We ran HSE06-D3//r²SCAN+rVV10 on AlCl₃/monolayer WSe₂, freestanding (0.66 intact molecules per nm²) (remark: not checked against measurements) and found that its adsorption energy relative to ½ Al₂Cl₆ is -0.44 eV. When the reaction InCH3(g) → InCH3* (adsorption of a growth species) on clean GaN(10-10) (1.32 nm² cell) is calculated with RPBE//r²SCAN+rVV10 (remark: not checked against measurements), the energy of adsorption (negative when energetically favourable) is -1.44 eV. We ran RPBE-D3//r²SCAN+rVV10 on AlMe2Cl adsorbed on bare bixbyite Y2O3(111) (0.52 intact molecules per nm²) (remark: not checked against measurements; partly dissociated, with a bond stretched by over 18%) and found that its adsorption energy relative to half a free dimethylaluminium chloride molecule, [AlMe2Cl]2 is -2.52 eV. We ran ωB97M-V//r²SCAN+rVV10 on hydroxylated anatase TiO₂(001) (4.7 terminal OH per nm²) with adsorbed AlCl₃ (0.78 intact molecules per nm²) (remark: not checked against measurements; the real surface's reconstruction is left out) and found that its adsorption energy relative to ½ Al₂Cl₆ is -1.52 eV. We ran rev-vdW-DF2//r²SCAN+rVV10 on AlMe3 adsorbed on amorphous Ta2O5 with 4.7 OH per nm² (0.79 intact molecules per nm²) (remark: not checked against measurements; one small patch, and a learned potential made the glass; the surface is metastable, as it has a lower form) and found that its adsorption energy relative to ½ Al2Me6 is -1.12 eV. When C/Al₃Sc(111) (Al–Sc-terminated surface) (1.1 C/nm², most stable site) is calculated with BEEF-vdW on rescaled rev-vdW-DF2 geometries (remark: the same calculation in rev-vdW-DF2 missed its lab check on pure metals), the C adsorption energy relative to gas-phase CH₄ − 2 H₂ (negative = exothermic) is 1.95 eV. When one CO₂ molecule on suspended single-layer h-BN with a tetravacancy (one N plus its three neighbors) whose 6 edge atoms are substituted with O is calculated with RPBE-D3(0) on r²SCAN+rVV10 geometries (remark: r2SCAN+rVV10 missed its lab check on the few such cases measured), the energy of the physisorbed state relative to the separated adsorbate and surface is -0.190 eV and the energy at the minimum within the aperture relative to the separated gas and sheet is 0.403 eV. When AlCl₃ adsorbed on CH₃-terminated Si(111), with one CH₃ on each top Si atom (0.87 intact molecules per nm²) is calculated with ωB97M-V//r²SCAN+rVV10 (remark: not checked against measurements), the adsorption energy relative to ½ Al₂Cl₆ is 0.06 eV.